* In4Cu2LuY (Amm2): MACE-MPA-0 (machine-learned potential) bulk modulus 72 GPa
* W3Pt (Pm-3n), on the lattice of V3Pt: PET-OMat-S (machine-learned potential) bulk modulus 531 GPa
* K2GeI4 (I4/mmm): DFT (r2SCAN) bulk modulus 15 GPa
* AlMn3Ta2 (P4/mmm): PET-OMat-S (machine-learned potential) bulk modulus 184 GPa
* Ca2SF2 (P-3m1): DFT-PBEsol bulk modulus 73 GPa
* MgCaLi2Cl6 (R3): DFT (r2SCAN) bulk modulus 34 GPa
* Pb2HgBa4 (R-3m): DFT-PBEsol bulk modulus 23 GPa
* NiPt7 (Fm-3m): MACE-MPA-0 (machine-learned potential) bulk modulus 244 GPa
* CuAg2SiSTe3 (Cm): PET-MAD-S 1.6 (machine-learned potential) bulk modulus 52 GPa
* TiPd5Si (P4/mmm): optB88-vdW bulk modulus 173 GPa
* ordered Hf0.5Zr0.5Ni2 (P-3m1): MACE-MPA-0 (machine-learned potential) bulk modulus 166 GPa
* CuNb6P2 (P-62m): DFT-PBEsol bulk modulus 208 GPa
* Fe4Pt3Pd (C2/m): PET-OMat-S (machine-learned potential) bulk modulus 217 GPa
* NiV7 (Im-3m): PET-OMat-S (machine-learned potential) bulk modulus 182 GPa
* Eu2In6Cd (P-3m1): MACE-MPA-0 (machine-learned potential) bulk modulus 38 GPa
* TaAu3 (Pmmn): DFT-PBEsol bulk modulus 206 GPa
* Cd3HgSe2Te2 (P3m1): DFT-PBEsol bulk modulus 46 GPa
* Al4Fe3Mn (P4/mmm): DFT (LDA) bulk modulus 194 GPa
* WZnN2 (P6_3/mmc): DFT-PBEsol bulk modulus 286 GPa
* CoGdGe3 (I4mm): DFT-PBEsol bulk modulus 110 GPa
* CuCoAs (F-43m): DFT (r2SCAN) bulk modulus 151 GPa
* ordered Hg0.75Zn0.25S (Amm2): Stillinger-Weber (force field) bulk modulus 69 GPa
* In6CN2 (C2/m): DFT-PBEsol bulk modulus 86 GPa
* PdAuAg2Ga6 (P2): MACE-MPA-0 (machine-learned potential) bulk modulus 63 GPa